Calculated properties

AgSbSe in No. 62; r2SCAN; formation energy: -0.13 eV/atom
ordered Ta2.75Nb0.25Cr in No. 221; r2SCAN; formation energy: 0.17 eV/atom
MgNi2In4 in No. 166; HSE06 (remark: doubtful: it includes the strain energy of another functional's geometry); formation energy: -0.14 eV/atom
Co4Se4Br3Cl in No. 1; SCAN+rVV10 (remark: doubtful: it includes the strain energy of another functional's geometry); formation energy: -0.59 eV/atom
La4YSc3O12 in No. 2; r2SCAN (remark: doubtful: it includes the strain energy of another functional's geometry); formation energy: -3.86 eV/atom
CuAgHgSnS2Se2 in No. 1; PBEsol; formation energy: -0.24 eV/atom
Mn6CoNiP8 in No. 8; MACE-MPA-0 (machine-learned potential); formation energy: -0.65 eV/atom
Zr3S in No. 63; PBEsol; formation energy: -0.93 eV/atom
Co2ZnSn4 in No. 166; HSE06 (remark: doubtful: it includes the strain energy of another functional's geometry); formation energy: 0.11 eV/atom
Ca3Ag3AsSb2 in No. 189; SCAN+rVV10; formation energy: -0.78 eV/atom
Hf3ZrBi2As2 in No. 156; PBEsol; formation energy: -0.73 eV/atom
Hf3TaS2Se6 in No. 10; r2SCAN+D3(BJ); formation energy: -1.45 eV/atom
Pb5SSe2Te2 in No. 107; r2SCAN; formation energy: -0.58 eV/atom
Hf3ZrCo4Ni4Zn4 in No. 215; PET-OMat-S (machine-learned potential); formation energy: -0.35 eV/atom
Fe2Co2Pd in I4/mmm; PET-OMat-S (machine-learned potential); formation energy: 0.02 eV/atom
MgZn3SSe3 in No. 156; r2SCAN; formation energy: -1.01 eV/atom
Pt2AuCuPd4 in No. 139; PET-OMAD-S (machine-learned potential); formation energy: -0.04 eV/atom
Sc3In2Se6 in No. 12; r2SCAN+SOC (remark: doubtful: it includes the strain energy of another functional's geometry); formation energy: -1.46 eV/atom
Rb2WClI3Br2 in No. 8; PET-MAD-S 1.6 (machine-learned potential); formation energy: -1.17 eV/atom
Sn2SiSeS3 in No. 8; r2SCAN; formation energy: -0.53 eV/atom
Na5HCl4 in No. 12; PBEsol; formation energy: -1.51 eV/atom
AgAl2Cu2 in No. 83; PBEsol; formation energy: -0.15 eV/atom
Ga2InB3AsSb5 in Pmm2; r2SCAN; formation energy: 0.22 eV/atom
Hf4NiAl in P4/mcc; LDA (remark: doubtful: it includes the strain energy of another functional's geometry); formation energy: -0.27 eV/atom